First-principles data

Calculations on Cs2Al2Sb2O7 (P-3m1) (at 600 K) with r²SCAN yield an a-axis κph within one 100 nm crystallite of 1.5 W m-1 K-1, an intragranular κ_lat along the b axis (grain size 100 nm) of 1.5 W m-1 K-1 and a c-axis lattice thermal conductivity of a single 100 nm grain of 0.60 W m-1 K-1.
With r²SCAN+rVV10, we obtain for MnZrSe4 (C2/m) (at 300 K) (remark: metallic, and in good metals electrons carry most of the heat; the lattice part leaves out scattering by electrons, so may be too high) an a-axis κph within one 100 nm crystallite of 1.1 W m-1 K-1, an intragranular κ_lat along the b axis (grain size 100 nm) of 5.0 W m-1 K-1 and a c-axis lattice thermal conductivity of a single 100 nm grain of 2.8 W m-1 K-1.
With r²SCAN, we obtain for Gd7LuO12 (I2_12_12_1, No. 24) (T/K = 600) an a-axis κph within one 100 nm crystallite of 3.2 W m-1 K-1, an intragranular κ_lat along the b axis (grain size 100 nm) of 3.2 W m-1 K-1 and a c-axis lattice thermal conductivity of a single 100 nm grain of 3.1 W m-1 K-1.
With r²SCAN, we obtain for CdZn4S5 (P3m1, No. 156) (T/K = 300) an a-axis κph within one 100 nm crystallite of 6.5 W m-1 K-1, an intragranular κ_lat along the b axis (grain size 100 nm) of 6.5 W m-1 K-1 and a c-axis lattice thermal conductivity of a single 100 nm grain of 2.1 W m-1 K-1.
Calculations on RhSnSbO6 (P4_2nm, No. 102) (T/K = 600) with r²SCAN yield an a-axis κph within one 100 nm crystallite of 9.0 W m-1 K-1, an intragranular κ_lat along the b axis (grain size 100 nm) of 9.0 W m-1 K-1 and a c-axis lattice thermal conductivity of a single 100 nm grain of 11 W m-1 K-1.
Calculations on Zn2Ga2O5 (R3m, No. 160) (T/K = 600) with r²SCAN yield an a-axis κph within one 100 nm crystallite of 4.5 W m-1 K-1, an intragranular κ_lat along the b axis (grain size 100 nm) of 4.5 W m-1 K-1 and a c-axis lattice thermal conductivity of a single 100 nm grain of 2.9 W m-1 K-1.
Calculations on NiV3O8 (P1) (at 600 K) with r²SCAN+U yield an a-axis κph within one 100 nm crystallite of 2.7 W m-1 K-1, an intragranular κ_lat along the b axis (grain size 100 nm) of 2.3 W m-1 K-1 and a c-axis lattice thermal conductivity of a single 100 nm grain of 2.2 W m-1 K-1.
With r²SCAN+rVV10, we obtain for ZrRuI6 (P31m, No. 157) (T/K = 300) an a-axis κph within one 100 nm crystallite of 0.40 W m-1 K-1, an intragranular κ_lat along the b axis (grain size 100 nm) of 0.40 W m-1 K-1 and a c-axis lattice thermal conductivity of a single 100 nm grain of 2.5 W m-1 K-1.